Computed values

* adsorbate-free β-Ga$_2$O$_3$(010), reaction Ga* + CF3COOH(g) → Ga(CF3COO)* + H* (on O) at a top Ga atom (originally bonded to 3 O), in-plane supercell area: 1.37 nm2: HSE06-D3(BJ)//r²SCAN+rVV10 (remark: not checked against measurements; the surface is metastable, as it has a lower form) reaction energy of ligand uptake -3.41 eV
* fluorinated α-Al$_2$O$_3$ (0001) surface with an F coverage of 15.3 nm⁻², reaction AlCl2* + F* + SiCl4(g) → AlCl3* + SiFCl3(g) at a top Al atom (originally bonded to 3 O and 3 F), in-plane supercell area: 1.37 nm2: rev-vdW-DF2//r²SCAN+rVV10 (remark: not checked against measurements; a state may be metastable) reaction energy of ligand uptake 0.87 eV